DFT results

## La4GdO7 [Cm]
r²SCAN results
ρ: 6.85 g/cc
decomposition energy (negative if stable): 47 meV/atom
E_coh: 6.84 eV/atom